First-principles data

With HSE06 on r2SCAN+rVV10 geometries, we obtain for a free-standing (100) slab of polar orthorhombic (Pca21) Hf0.5Zr0.5O2 with 6 cation layers (4 H2O adsorbed for every 26 Å² of each face, alternately stacked Hf and Zr planes, polar direction parallel to c) (remark: this method missed its lab check; some molecules are loosely bound and turn easily; sensitive to the arrangement of H; the k-mesh can miss a band edge) an IP (bulk VBM, P⁺ surface) of 6.28 eV and an ionization energy from the bulk VBM at the negative polar surface of 6.57 eV. With one-shot HSE06 on r2SCAN+rVV10 orbitals and geometries, we obtain for a free-standing (101) film of 5 cation layers cut from tetragonal (P42/nmc) HfO2 (indexed on a 3.6 × 3.6 × 5.2 Å cell, with 6 H2O taken up on each face per 45 Å² cell) (remark: not checked against measurements; some molecules are loosely bound and turn easily; sensitive to the arrangement of H; the k-mesh can miss a band edge) a mean ionization potential (IP) of the top and bottom surfaces of 6.44 eV, an electron affinity E_vac − EC (avg. of both sides) of 0.82 eV and a calculated band-gap energy (counting any surface states) of 5.61 eV.